Calculated properties

rev-vdW-DF2 gives the band of the symmetric Si-C stretch of CH3 bonded to Si (mixed with the symmetric Si-O stretch of O bonded to two Si; one mode per cell) at the reacting site before the step O-SiMe3* + ZnEt2 → O-ZnEt* + SiMe3Et (earlier: SiMe3(NMe2) binds at O-H and loses NMe2 as HNMe2) on α-cristobalite SiO2(101) with 4.9 single silanols per nm² (1.6 nm² cell) (remark: not checked against measurements; less sure, as it couples to atoms that were held) an IR intensity per cell from the dynamic dipole normal to the surface of 4.5 km/mol.